Calculated properties

At the DFT-r2SCAN level, Cr4 Fe1 Nb5 in #123 shows a real part of the dielectric function at 633 nm of 9.5 and an ε″(633 nm) of 33. According to DFT-r2SCAN, Mg5Zn2In in I4/mcm has a real part of the dielectric function at 633 nm of -29 and an ε″(633 nm) of 18. At the DFT-r2SCAN level, Y2Ni4CuP3 in P-4m2 shows a real part of the dielectric function at 633 nm of -1.8 and an ε″(633 nm) of 13. At the DFT-r2SCAN level, C1 In4 N3 Ti8 in #164 shows a real part of the dielectric function at 633 nm of 3.9 and an ε″(633 nm) of 22. At the DFT-r2SCAN level, Au1 Sb1 V6 in #200 shows a real part of the dielectric function at 633 nm of 5.2 and an ε″(633 nm) of 30. According to DFT-r2SCAN, Cu1 La1 Mg11 in #12 has a real part of the dielectric function at 633 nm of -22 and an ε″(633 nm) of 19. At the r2SCAN+rVV10 level, Ag2 Br9 Cd1 Cs3 in #164 shows a real part of the dielectric function at 633 nm of 0.53 and an ε″(633 nm) of 1.4. According to DFT-r2SCAN, Ga2 Ni2 Y1 in #139 has a real part of the dielectric function at 633 nm of -5.2 and an ε″(633 nm) of 12. According to DFT-r2SCAN, Cu2 In2 Pd1 Pt1 Zr2 in #115 has a real part of the dielectric function at 633 nm of 1.2 and an ε″(633 nm) of 15. According to DFT-r2SCAN, In1 Pt9 Sb2 in #123 has a real part of the dielectric function at 633 nm of 22 and an ε″(633 nm) of 39. At the r2SCAN+U level, Ca1 Ni1 O3 in #140 shows a real part of the dielectric function at 633 nm of -0.47 and an ε″(633 nm) of 5.6. According to DFT-r2SCAN, Ba6 In1 Pd1 Rh1 in #149 has a real part of the dielectric function at 633 nm of -2.7 and an ε″(633 nm) of 9.9. At the DFT-r2SCAN level, B4 Ru4 Sc1 in #142 shows a real part of the dielectric function at 633 nm of 7.3 and an ε″(633 nm) of 29. At the DFT-r2SCAN level, Mg4 N8 Ta3 Zr1 in #166 shows a real part of the dielectric function at 633 nm of 1.3 and an ε″(633 nm) of 0.47. At the DFT-r2SCAN level, As1 C2 Ta4 Zn1 in #187 shows a real part of the dielectric function at 633 nm of 2.9 and an ε″(633 nm) of 21. At the DFT-r2SCAN level, B3 Ta1 in #12 shows a real part of the dielectric function at 633 nm of -3.6 and an ε″(633 nm) of 19. At the DFT-r2SCAN level, Ca2 Cu4 Ga1 Ge3 in #115 shows a real part of the dielectric function at 633 nm of -9.4 and an ε″(633 nm) of 13. According to DFT-r2SCAN, Mg1 Rh1 Sb1 in #62 has a real part of the dielectric function at 633 nm of 2.6 and an ε″(633 nm) of 11. At the DFT-r2SCAN level, As2 N1 Ru2 Sr2 in #12 shows a real part of the dielectric function at 633 nm of 1.2 and an ε″(633 nm) of 12. At the DFT-r2SCAN level, Ni5 Pt1 Zn2 in #65 shows a real part of the dielectric function at 633 nm of -10 and an ε″(633 nm) of 22. According to r2SCAN+rVV10, Sb3 Sc1 Y2 in #12 has a real part of the dielectric function at 633 nm of 8.1 and an ε″(633 nm) of 13. According to DFT-r2SCAN, CaLaNi4In2 in Pmm2 has a real part of the dielectric function at 633 nm of -4.8 and an ε″(633 nm) of 16. According to r2SCAN+rVV10, Ag2 Ca3 Sb4 Zn2 in #164 has a real part of the dielectric function at 633 nm of 24 and an ε″(633 nm) of 6.1. According to DFT-r2SCAN, Zr4AlC2 in Cmcm has a real part of the dielectric function at 633 nm of 5.6 and an ε″(633 nm) of 13.